{"formula": "Cd6S2SeTe3", "sg": "P3m1", "case": "neutral cadmium vacancy (site 6 of 6), 36-atom supercell", "xc": "r2SCAN meta-GGA", "mean outward shift of the defect site's first shell of neighbours [Å]": 0.023, "largest shift of a host atom [Å]": 0.355}
{"formula": "CaZnIn", "sg": "Pnma", "case": "silicon on the indium site, 1 in every 8 substituted", "xc": "PET-MAD-S 1.6 (machine-learned potential)", "substitution energy [eV]": 0.18}
{"formula": "MoSi2-type Ti2Pd", "sg": "I4/mmm", "case": "silicon on the titanium site, 1 in every 18 substituted", "xc": "OFR2", "density of states within about 0.4 eV of the Fermi level [states/eV per atom]": 0.775}
{"formula": "GeSSe", "sg": "Pmm2", "case": "2D slab, 2-layer", "xc": "HSE06+D3", "calculated band gap [eV]": 1.11}
{"formula": "Sr3Pd4Sb4", "sg": "Pmmm", "case": "neutral antisite antimony on the palladium sublattice (site 2 of 3), 33-atom host supercell, chemical potentials taken from the elemental phases", "xc": "DFT (PBEsol)", "defect formation energy [eV]": 1.30}
{"formula": "Pd20Te7", "sg": "R-3", "case": "bismuth on the palladium site (site 3 of 4), 1 in every 20 substituted", "xc": "HSE06 hybrid DFT", "density of states within about 0.4 eV of the Fermi level [states/eV per atom]": 0.344}
{"formula": "TiWCo6Al4", "sg": "Pmmm", "xc": "PET-OMat-S (machine-learned potential)", "shear modulus (Hill average) [GPa]": 76.28, "Young's modulus (Hill average) [GPa]": 199.9, "highest zone-centre vibration of the computed cell [cm⁻¹]": 348.8, "Poisson's ratio (Hill average)": 0.310, "longitudinal speed of sound in a polycrystal [km/s]": 5.969, "transverse speed of sound in a polycrystal [km/s]": 3.130}
{"formula": "Zr6CuTe2", "sg": "P-62m", "case": "(10-10) surface plane, t_film = 6.6 Å", "xc": "r2SCAN meta-GGA", "work function [eV]": 3.57}
{"formula": "Y8CuAs3Te4", "sg": "R-3m", "case": "selenium on the tellurium site (site 1 of 2), 1 in every 8 substituted", "xc": "LDA (VWN)", "calculated gap between filled and empty levels [eV]": 0.000}
{"formula": "AlHfNbO6", "sg": "P4_2nm", "case": "nitrogen on the oxygen site (site 1 of 3), doped with 8.33% nitrogen", "xc": "HSE06 hybrid DFT", "calculated widest gap near the Fermi level [eV]": 2.663, "calculated gap between filled and empty levels [eV]": 2.663, "net spin moment of the cell [μB]": 1, "largest spin moment on one atom [μB]": 0.700}
{"formula": "Ga2SeS", "case": "Sb substituting for Se in a sheet, 1 in 8", "xc": "r2SCAN meta-GGA", "remark": "doubtful", "electron affinity [eV]": 5.48}
{"formula": "orthorhombic perovskite zinc metagermanate", "case": "(100) surface plane, t_film = 7.6 Å", "xc": "MS-B86bl", "remark": "doubtful: it includes the strain energy of another functional's geometry", "surface energy [J/m2]": 0.77}
{"formula": "Ca2PtNiN", "sg": "P4/mmm", "case": "tin on the platinum site, 1 in every 6 substituted", "xc": "rev-vdW-DF2", "density of states within about 0.4 eV of the Fermi level [states/eV per atom]": 0.480}
{"formula": "Fe3Co4", "case": "(001)-oriented slab, approx. thickness: 10 Å, orientation: {100} (parent cubic basis), substitution: Ni for outermost Co", "xc": "HISS", "calculated band gap [eV]": 0.00}
{"formula": "Zn7SSe6", "sg": "Imm2", "case": "neutral Zn vacancy (site 4 of 4), 28-atom cell", "xc": "r2SCAN meta-GGA", "remark": "doubtful", "net spin moment of the cell [μB]": 0.265, "largest spin moment on one atom [μB]": 0.086}
{"formula": "ZnAlSbTe", "sg": "R3m", "case": "(11-20) surface plane, t_film = 6.5 Å", "xc": "PET-OMAD-S (machine-learned potential)", "surface energy [J/m2]": 0.48}
{"formula": "Cu2InSn", "sg": "Pmmn", "case": "(001) surface plane, t_film = 14.3 Å", "xc": "r2SCAN meta-GGA", "work function [eV]": 3.98}
{"formula": "Pd3Au8", "sg": "C2/m", "case": "Cd substituting for Au (site 3 of 4), 1 in 24", "xc": "DFT (PBEsol)", "substitution energy [eV]": -0.71}
{"formula": "Sn5Ge5Si2", "sg": "Pm", "case": "antimony on the germanium site (next to 2 Ge and 2 Sn), 1 in every 10 substituted", "xc": "HSE12s", "density of states within about 0.4 eV of the Fermi level [states/eV per atom]": 0.168}
{"formula": "TiNbWAl5", "sg": "P4/mmm", "case": "gallium on the aluminum site (next to 6 Al, 2 Nb, 2 Ti and 2 W), 1 in every 20 substituted", "xc": "rev-vdW-DF2", "remark": "doubtful: it includes the strain energy of another functional's geometry", "substitution energy [eV]": 0.18}
{"formula": "Zr2O", "sg": "Pnnm", "xc": "HSE06 hybrid DFT", "density of states within about 0.4 eV of the Fermi level [states/eV per atom]": 0.313, "shear modulus (Hill average) [GPa]": 110.2, "Young's modulus (Hill average) [GPa]": 272.5, "Poisson's ratio (Hill average)": 0.236, "longitudinal speed of sound in a polycrystal [km/s]": 6.758, "transverse speed of sound in a polycrystal [km/s]": 3.971}
{"formula": "CaZn11", "sg": "I4_1/amd", "case": "silver on the zinc site (site 1 of 3), 1 in every 22 substituted", "xc": "HSE06 hybrid DFT", "density of states within about 0.4 eV of the Fermi level [states/eV per atom]": 0.185}
{"formula": "Y6Ru5Ag", "case": "(001) film, about 7 Å thick ({110} on the underlying cubic axes), with Fe for the outermost Ru", "xc": "DFT-LDA", "density of states within about 0.2 eV of the Fermi level [states/eV per atom]": 1.769, "spin polarisation near the Fermi level [%]": -62.57, "largest spin moment on one atom [μB]": 2.245}
{"formula": "Ba2CaFeO6", "sg": "Fm-3m", "case": "neutral Ba vacancy, 30-atom cell, from the pure elements", "xc": "r2SCAN meta-GGA", "remark": "doubtful", "defect formation energy [eV]": 9.08}